Calculated properties

We ran r2SCAN+rVV10 on monoclinic Sc<sub>3</sub>TlS<sub>5</sub> in C2/m and found that its formation enthalpy is -1.94 eV/atom.
We ran r2SCANh on trigonal Sn<sub>7</sub>Cs<sub>8</sub>PoI<sub>8</sub>O<sub>48</sub> in P3 and found that its formation enthalpy is -1.08 eV/atom.
We ran HSEsol on CsAgTe in Cmcm and found that its formation enthalpy is -0.69 eV/atom.
When rhombohedral barium thorate in R-3 is calculated with r2SCAN+rVV10, the formation enthalpy is -3.61 eV/atom.
We ran r2SCAN on cubic Ru<sub>3</sub>W<sub>3</sub>C in Fd-3m and found that its formation enthalpy is 0.14 eV/atom.
We ran r2SCAN on orthorhombic Ga<sub>27</sub>Pt<sub>6</sub>Y<sub>9</sub>H in Imm2 (no spin) and found that its formation enthalpy is -0.72 eV/atom.
When triclinic Al<sub>2</sub>Cd<sub>15</sub>Ca<sub>2</sub>Si<sub>6</sub>O<sub>32</sub> in P-1 is calculated with r2SCAN, the formation enthalpy is -2.13 eV/atom.
Experiment gives Ti2O3 (trigonal, R-3c) a formation enthalpy of -1521 kJ/mol, or -3.153 eV/atom (298 K). When monoclinic titanium(III) oxide in C2/c is calculated with r2SCAN+U, the formation enthalpy is -3.13 eV/atom.
When orthorhombic Ta<sub>4</sub>GaKTe<sub>4</sub> in Immm is calculated with r2SCAN+rVV10, the formation enthalpy is -0.57 eV/atom.
When Bi5Ir2O12 in C2/m is calculated with r2SCAN, the formation enthalpy is -1.12 eV/atom.
We ran r2SCAN on cubic SbB<sub>3</sub>O<sub>6</sub> in Pa-3 and found that its formation enthalpy is -2.23 eV/atom.
When orthorhombic Pt<sub>5</sub>Ir<sub>3</sub>P<sub>3</sub> in Pmmm is calculated with r2SCAN, the formation enthalpy is -0.38 eV/atom.
When WIr2 in Cmcm is calculated with r2SCAN, the formation enthalpy is -0.31 eV/atom.
We ran r2SCAN on HfGeSi in Cmcm and found that its formation enthalpy is -0.51 eV/atom.
We ran r2SCAN on tetragonal AlRe<sub>4</sub>WV<sub>2</sub> in I4/mmm and found that its formation enthalpy is -0.33 eV/atom.
We ran r2SCAN on orthorhombic VTi<sub>2</sub>O<sub>4</sub> in Imma and found that its formation enthalpy is -2.84 eV/atom.